The complex formed by a Zn-on-Al substitution and a Zn-on-Al substitution in aluminum nitride (charge 0, spin 1, about Cs symmetry, nucleus: N with 2 Al at 1.86 to 1.87 Å and 2 Zn at 1.98 to 2.20 Å, with the most spin) was studied in HSE06 hybrid DFT (remark: sensitive to the k-mesh), where its isotropic ¹⁴N hyperfine coupling a equals 9.61 MHz, its axial ¹⁴N hyperfine coupling b (A∥ = a + 2b) equals 15.4 MHz, its quadrupole coupling eQVzz/h of ¹⁴N equals 5.61 MHz, its field-gradient asymmetry η equals 0.15, its net spin on the atom (in its Voronoi cell) equals 0.671 electrons and its net s spin on the atom (in its PAW sphere) equals 0.016 electrons.

Within r²SCAN on HSE06 geometries, a Mo interstitial in gallium nitride (charge +3, spin 3/2, about Cs symmetry, nucleus: N with 4 Ga at 2.02 to 2.07 Å and 1 Mo at 2.19 Å, 2.19 Å from the atom with the most spin, mean of 2 alike) (remark: in a test radical the isotropic part was over 25% off the all-electron value) is found to have an isotropic ¹⁴N hyperfine coupling a of 3.56 MHz and an axial ¹⁴N hyperfine coupling b (A∥ = a + 2b) of -0.87 MHz.